Calculated properties

Task: estimate the PBEsol on HSE06 geometries result for B on N's site in BN (space group F-43m) (charge +3, spin 1/2, about C1 symmetry, nucleus: B with 3 N at 1.48 to 1.60 Å and 1 B at 1.67 Å, 1.67 Å from the atom with the most spin) (remark: this charge is never the stable one; the sign means little, as η is near 1).
Answer: e²qQ/h for ¹¹B 1.59 MHz